ordered Hg₀.₂₅Mg₀.₇₅Te₀.₂₅Se₀.₇₅ [R3m]
functional: MS0
ΔE_mix vs. P4̄3m HgMg₃Se₄ and P4̄3m HgMg₃Te₄: 13.14 meV/atom